Simulation summary

gaseous SiCl3(NHtBu)⁻, doublet, anion of: (tert-butylamino)trichlorosilane by ωB97X-D3(BJ) -> Hirshfeld partial charge on silicon 0.20 e, least positive chlorine partial atomic charge (Hirshfeld) -0.37 e, most positive Hirshfeld charge on a single Cl atom -0.25 e, Hirshfeld charge on the tert-butylamido ligand -0.28 e, Hirshfeld spin population on the Si atom 0.54, lowest spin population on an individual chlorine atom from Hirshfeld analysis 0.07
gaseous Si(nBu)F3⁺, doublet, cation of: butyltrifluorosilane by ωB97X-D3(BJ) -> Hirshfeld partial charge on silicon 0.69 e, Hirshfeld charge on the butyl ligand 0.75 e, Hirshfeld charge q(F) per atom -0.15 e, Hirshfeld spin population on the Si atom 0.10, Hirshfeld spin population on the butyl ligand 0.86, Hirshfeld N_α − N_β for each F atom 0.01
gaseous SiHFBrI, name: bromofluoroiodosilane by ωB97X-D3(BJ) -> Hirshfeld partial charge on silicon 0.35 e, Hirshfeld partial charge on hydrogen -0.05 e, Hirshfeld partial charge on fluorine -0.19 e, Hirshfeld partial charge on bromine -0.07 e, Hirshfeld partial charge on iodine -0.04 e
gaseous SiH2ClI⁺, doublet, cation of: chloroiodosilane by ωB97X-D3(BJ) -> Hirshfeld partial charge on silicon 0.45 e, Hirshfeld charge q(H) per atom -0.01 e, Hirshfeld partial charge on chlorine 0.04 e, Hirshfeld partial charge on iodine 0.53 e, Hirshfeld spin population on the Si atom 0.01, Hirshfeld N_α − N_β for each H atom 0.00
gaseous SiCl2(OH)2, name: dichlorodihydroxysilane by ωB97X-D3(BJ) -> Hirshfeld partial charge on silicon 0.47 e, Hirshfeld charge q(Cl) per atom -0.12 e, Hirshfeld partial charge of each hydroxide ligand -0.11 e
gaseous SiH2Br2, name: dibromosilane by ωB97X-D3(BJ) -> Hirshfeld partial charge on silicon 0.30 e, Hirshfeld charge q(H) per atom -0.06 e, Hirshfeld charge q(Br) per atom -0.09 e
gaseous Si(O)HBr, name: bromohydridooxosilicon by ωB97X-D3(BJ) -> Hirshfeld partial charge on silicon 0.51 e, Hirshfeld partial charge on oxygen -0.45 e, Hirshfeld partial charge on hydrogen -0.03 e, Hirshfeld partial charge on bromine -0.03 e
gaseous Si(OH)⁺, singlet, cation of: hydroxosilicon by ωB97X-D3(BJ) -> Hirshfeld partial charge on silicon 0.92 e, Hirshfeld charge on the OH ligand 0.08 e
gaseous Si(NiPr2), name: (diisopropylamido)silicon by ωB97X-D3(BJ) -> Hirshfeld partial charge on silicon 0.04 e, Hirshfeld charge on the diisopropylamido ligand -0.03 e, Hirshfeld spin population on the Si atom 0.84, Hirshfeld spin population on the diisopropylamido ligand 0.16
gaseous SiBrI⁺, doublet, cation of: bromoiodosilylene by ωB97X-D3(BJ) -> Hirshfeld partial charge on silicon 0.51 e, Hirshfeld partial charge on bromine 0.18 e, Hirshfeld partial charge on iodine 0.31 e, Hirshfeld spin population on the Si atom 0.59, Hirshfeld spin population on the Br atom 0.17, Hirshfeld spin population on the I atom 0.25
gaseous SiMe3(CF3)⁺, doublet, cation of: trimethyl(trifluoromethyl)silane by ωB97X-D3(BJ) -> Hirshfeld partial charge on silicon 0.53 e, Hirshfeld charge per methyl ligand 0.06 e, q_Hirshfeld(CF3) 0.31 e, Hirshfeld spin population on the Si atom 0.14, Hirshfeld N_α − N_β for each methyl ligand 0.03, Hirshfeld spin on the CF3 fragment 0.76
gaseous SiCl3(NEt2)⁻, doublet, anion of: trichloro(diethylamino)silane by ωB97X-D3(BJ) -> Hirshfeld partial charge on silicon 0.21 e, least positive chlorine partial atomic charge (Hirshfeld) -0.32 e, most positive Hirshfeld charge on a single Cl atom -0.25 e, q_Hirshfeld(NEt2) -0.32 e, Hirshfeld spin population on the Si atom 0.53, lowest spin population on an individual chlorine atom from Hirshfeld analysis 0.05
gaseous SiF2(SMe), name: difluoro(methanethiolato)silicon by ωB97X-D3(BJ) -> Hirshfeld partial charge on silicon 0.40 e, Hirshfeld charge q(F) per atom -0.20 e, Hirshfeld charge on the methanethiolato ligand -0.01 e, Hirshfeld spin population on the Si atom 0.69, Hirshfeld N_α − N_β for each F atom 0.07, Hirshfeld spin population on the methanethiolato ligand 0.19
gaseous SiCl(SH), name: chloro(sulfanyl)silicon by ωB97X-D3(BJ) -> Hirshfeld partial charge on silicon 0.20 e, Hirshfeld partial charge on chlorine -0.14 e, Hirshfeld charge of the sulfanyl group -0.06 e